Simulation summary

## Ca3Te2Se in Immm, at T = 300 K
r2SCAN+rVV10 results
a-axis lattice thermal conductivity of a single 100 nm grain: 3.8 W m-1 K-1
κL along b in a single 100 nm grain: 4.8 W m-1 K-1
intragrain lattice thermal conductivity along c for a grain size of 100 nm: 3.2 W m-1 K-1

## CrNiF6 in R-3, at T = 300 K
r2SCAN+U results
frequency below which phonons contribute 50% of κL in 100 nm grains: 81 cm-1
frequency below which phonons contribute 90% of κL in 100 nm grains: 209 cm-1

## Ga2Ag2TeS3 in C2
r²SCAN results
average second-order on-site IFC of Ag atoms: 43 N/m
average second-order on-site IFC of Ga atoms: 159 N/m
average second-order on-site IFC of Te atoms: 133 N/m
average second-order on-site IFC of S atoms: 136 N/m

## BiMnSbO6 in P-31c
r2SCAN+U and PBEsol+U results
electronic part of the relative permittivity (εel): 6.84
ionic contribution to the dielectric constant: 20.8
real part of the refractive index: 2.61
birefringence magnitude: 0.088
sub-bandgap reflectance: 0.200
electronic dipole polarizability: 18.0 Å³ per formula unit

## Zn2MgN2 in P-3m1
r²SCAN results
rms vibrational amplitude of magnesium along a single axis at T = 298 K: 0.100 Å
rms vibrational amplitude of zinc along a single axis at T = 298 K: 0.092 Å
rms vibrational amplitude of nitrogen along a single axis at T = 298 K: 0.083 Å

## La2Te4O11 in C2/c, at T = 300 K
r²SCAN results
frequency below which phonons contribute 50% of κL in 100 nm grains: 45 cm-1
frequency below which phonons contribute 90% of κL in 100 nm grains: 232 cm-1

## HfSe2O8 in P-3m1
r2SCAN+rVV10 results
remark: has imaginary modes
most negative vibrational frequency of the lattice: -50 cm-1
maximum phonon frequency: 1064 cm-1
highest longitudinal-optic mode frequency at the Brillouin zone centre: 1054 cm-1

## IrRuInBa3O9 in P63mc
r²SCAN results
vibrational contribution to the free energy at 50 K: 53 meV per atom
vibrational contribution to the free energy at 100 K: 50 meV per atom
vibrational contribution to the free energy at 200 K: 36 meV per atom
vibrational contribution to the free energy at 298 K: 14 meV per atom
vibrational contribution to the free energy at 600 K: -93 meV per atom
vibrational contribution to the free energy at 1000 K: -291 meV per atom

## stannous chlorophosphate (Sn2(PO4)Cl) in Ama2, p-type transport
r2SCAN + SOC results
largest ratio of power factor to scattering time at 300 K: 9.6 ×10¹⁰ W/(m K² s)
largest ratio of power factor to scattering time at 600 K: 26 ×10¹⁰ W/(m K² s)
largest ratio of power factor to scattering time at 900 K: 40 ×10¹⁰ W/(m K² s)

## ZnPd4Sr2Si3 in P-4m2
r²SCAN results
median phonon energy weighted by contribution to the resistivity at 77 K: 7.4 meV

## potassium strontium fluorocarbonate (KSr(CO3)F) in P-6m2, p-type transport
r2SCAN + SOC results
Seebeck coefficient α for a doping density of 1e+18/cm³ at 900 K: 754 μV K⁻¹
Seebeck coefficient α for a doping density of 1e+19/cm³ at 900 K: 556 μV K⁻¹
Seebeck coefficient α for a doping density of 1e+20/cm³ at 900 K: 358 μV K⁻¹
Seebeck coefficient α for a doping density of 1e+21/cm³ at 900 K: 160 μV K⁻¹

## CuSrP2O7 in P21/c
r²SCAN results
formation energy per atom: -2.44 eV per atom

## GaAgLa2S5 in Cmc21, at T = 300 K
r²SCAN results
frequency at 50% cumulative lattice thermal conductivity: 34 cm-1
frequency at 90% cumulative lattice thermal conductivity: 139 cm-1

## CaZn(SO4)2 in C2/m, holes
HSE06 + SOC results
Seebeck coefficient α for a doping density of 1e+18/cm³ at 600 K: 780 μV K⁻¹
Seebeck coefficient α for a doping density of 1e+19/cm³ at 600 K: 581 μV K⁻¹
Seebeck coefficient α for a doping density of 1e+20/cm³ at 600 K: 386 μV K⁻¹
Seebeck coefficient α for a doping density of 1e+21/cm³ at 600 K: 208 μV K⁻¹

## Mn4LiO8 in P212121, at T = 300 K
r2SCAN+U results
percentage ratio of third-order to harmonic forces under classical thermal sampling: 14
percentage contribution of four-phonon processes to the scattering of heat-carrying phonons: 2
tunnelling contribution as a percentage of thermal conductivity: 4

## Rh5Sc2SiB2 in P4/mbm
r2SCAN + SOC results
remark: The undoped crystal's own electrons and holes change the coefficient by 10 μV/K or more up to 10²¹ per cm³ at 300 K, up to 10²¹ at 600 K and up to 10²¹ at 900 K, and the second set's often at heavier doping and lower temperature too. Those values, of which some even have their sign reversed, hang on the overlap, and on giving electrons and holes the same relaxation time. r2SCAN can close a real gap. HSE06 gives these bands no gap
thermoelectric power of the undoped crystal at 300 K: -11 μV K⁻¹
thermoelectric power of the undoped crystal at 600 K: -22 μV K⁻¹
thermoelectric power of the undoped crystal at 900 K: -32 μV K⁻¹

## Be2ZnTe3 in Cc, at T = 300 K
r²SCAN results
lattice thermal conductivity along the a axis: 18 W m-1 K-1
b-axis lattice thermal conductivity: 16 W m-1 K-1
c-axis phonon thermal conductivity kph: 18 W m-1 K-1

## lead(II) zirconate (PbZrO3) in Imma, p-type transport
HSE06 + SOC results
largest ratio of power factor to scattering time at 300 K: 8.6 ×10¹⁰ W/(m K² s)
largest ratio of power factor to scattering time at 600 K: 26 ×10¹⁰ W/(m K² s)
largest ratio of power factor to scattering time at 900 K: 40 ×10¹⁰ W/(m K² s)

## NaLiTe in Pnma
r2SCAN+rVV10 results
calculated minimum vertical gap between the valence and conduction bands: 3.11 eV
calculated electronic band gap Eg with SOC included: 2.89 eV

## InMg2SbN4 in Pmn21, p-type transport
r2SCAN + SOC results
Seebeck coefficient α for a doping density of 1e+18/cm³ at 600 K: 741 μV K⁻¹
Seebeck coefficient α for a doping density of 1e+19/cm³ at 600 K: 544 μV K⁻¹
Seebeck coefficient α for a doping density of 1e+20/cm³ at 600 K: 350 μV K⁻¹
Seebeck coefficient α for a doping density of 1e+21/cm³ at 600 K: 181 μV K⁻¹

## SnSrBa in Pnma, p-type transport
HSE06 + SOC results
Seebeck coefficient α for a doping density of 1e+18/cm³ at 900 K: -63 μV K⁻¹
Seebeck coefficient α for a doping density of 1e+19/cm³ at 900 K: 75 μV K⁻¹
Seebeck coefficient α for a doping density of 1e+20/cm³ at 900 K: 184 μV K⁻¹
Seebeck coefficient α for a doping density of 1e+21/cm³ at 900 K: 54 μV K⁻¹

## NdHo3S6 in P21/m
r²SCAN results
rms vibrational amplitude of neodymium along a single axis at T = 298 K: 0.081 Å
rms vibrational amplitude of holmium along a single axis at T = 298 K: 0.084 Å
rms vibrational amplitude of sulfur along a single axis at T = 298 K: 0.086 Å

## sulvanite copper niobium sulfide in P-43m
r²SCAN results
remark: signs depend on the cell's orientation
piezoelectric matrix element e14 (stress-charge form): -0.10 C/m²

## Sr2Zn(OH)6 in P21/c, electrons
r2SCAN + SOC results
largest ratio of power factor to scattering time at 300 K: 2.7 ×10¹⁰ W/(m K² s)
largest ratio of power factor to scattering time at 600 K: 7.4 ×10¹⁰ W/(m K² s)
largest ratio of power factor to scattering time at 900 K: 13 ×10¹⁰ W/(m K² s)